First-principles data

BEEF-vdW predicts that SiSb4Se7 [P-3m1] (using the SiBi4Se7 cell parameters) has a bulk modulus K of 15 GPa.
PET-OMat-S (machine-learned potential) predicts that RuCr [Pm-3m] has a bulk modulus K of 144 GPa.
HSE03 predicts that Pd2ZrMg [P4/mmm] (remark: doubtful) has a bulk modulus K of 92 GPa.
LDA+SOC gives LaKCl4 [P4/mmm] a bulk modulus K of 36 GPa.
LDA gives HgAsSb [P3m1] a bulk modulus K of 67 GPa.
PET-MAD-S 1.6 (machine-learned potential) gives RuIn2 [I4/mcm] (on the lattice of RuSn2) (remark: doubtful) a bulk modulus K of 162 GPa.
PET-OMAD-S (machine-learned potential) predicts that CoPSe [P213] (using the CoPS cell parameters) has a bulk modulus K of 234 GPa.
PET-OMat-S+D3(BJ) (machine-learned potential) predicts that GaCd2LiSe3S [P1] has a bulk modulus K of 44 GPa.
PET-OMAD-S (machine-learned potential) gives BiZr [P213] a bulk modulus K of 92 GPa.
r2SCAN predicts that ordered MgSnP1.5As0.5 [C2] has a bulk modulus K of 60 GPa.
r2SCAN gives ordered La2Ni3AuSi0.5Ge3.5 [I-42m] a bulk modulus K of 119 GPa.
PET-MAD-S 1.6 (machine-learned potential) gives Sn2Nb6As [P-62m] a bulk modulus K of 143 GPa.